Computed values

Ga3InAs2Sb2 (space group No. 160) / PET-MAD-S 1.6 (machine-learned potential) / frequency of the lowest Γ-point optical mode (negative values denote imaginary frequencies): 39.36 1/cm
antifluorite dimagnesium carbide, +1.5% biaxial strain in the (110) plane / DFT-r2SCAN / frequency of the lowest Γ-point optical mode (negative values denote imaginary frequencies): 361.0 1/cm / mean electronic dielectric constant ε∞: 7.945 / orientationally averaged refractive index in the long-wavelength limit: 2.819
ZnSc2GeN4 (space group I-4), on the lattice of ZnSc2SnN4 / PET-MAD-S 1.6 (machine-learned potential) / frequency of the lowest Γ-point optical mode (negative values denote imaginary frequencies): 165.9 1/cm
ZnNiLa2 (space group No. 38), +1.5% biaxial strain in the (001) plane / DFT-r2SCAN / frequency of the lowest Γ-point optical mode (negative values denote imaginary frequencies): 43.54 1/cm
K2YBiS4 (space group P2/m) / DFT-HSE06 / frequency of the lowest Γ-point optical mode (negative values denote imaginary frequencies): 49.60 1/cm
GaCu8 (space group No. 139) / PET-OMat-S (machine-learned potential) / frequency of the lowest Γ-point optical mode (negative values denote imaginary frequencies): 133.9 1/cm
MgGa2Te3Se (space group P1) / DFT-PBEsol / frequency of the lowest Γ-point optical mode (negative values denote imaginary frequencies): 55.76 1/cm / mean electronic dielectric constant ε∞: 8.752 / orientationally averaged refractive index in the long-wavelength limit: 2.958
Zn4SSeTe2 (space group No. 8), +3% uniaxial strain along [010] / PET-OMat-S (machine-learned potential) / frequency of the lowest Γ-point optical mode (negative values denote imaginary frequencies): 45.25 1/cm
BaSrCa2P2O (space group I4mm), -0.5% uniaxial strain along [001] / MACE-MPA-0 (machine-learned potential) / frequency of the lowest Γ-point optical mode (negative values denote imaginary frequencies): 76.25 1/cm
Fr2BaSrF6 (space group Fm-3m), -2% biaxial strain in the (111) plane / PET-MAD-S 1.6 (machine-learned potential) / frequency of the lowest Γ-point optical mode (negative values denote imaginary frequencies): -33.24 1/cm
Ni2In-type CoMnGe, +1.5% uniaxial strain along [11-20] / SevenNet-0 (machine-learned potential) / frequency of the lowest Γ-point optical mode (negative values denote imaginary frequencies): -78.39 1/cm
PbNa2GeSe4 (space group No. 8), +2.25% biaxial strain in the (010) plane, other dimensions held / DFT-r2SCAN / frequency of the lowest Γ-point optical mode (negative values denote imaginary frequencies): 40.38 1/cm
Ga2In2S5Se (space group No. 5) / DFT-PBEsol / frequency of the lowest Γ-point optical mode (negative values denote imaginary frequencies): 58.38 1/cm
MgTa3 (space group No. 123), on the lattice of Ta3In / HISS / frequency of the lowest Γ-point optical mode (negative values denote imaginary frequencies): 106.7 1/cm
pyrite platinum pernitride / DFT-r2SCAN / frequency of the lowest Γ-point optical mode (negative values denote imaginary frequencies): 179.4 1/cm / mean electronic dielectric constant ε∞: 17.78 / orientationally averaged refractive index in the long-wavelength limit: 4.216 / birefringence Δn (ne − no): 0.000
In3S2 (space group R-3m), on the lattice of Sc3S2 / DFT-r2SCAN / frequency of the lowest Γ-point optical mode (negative values denote imaginary frequencies): 89.88 1/cm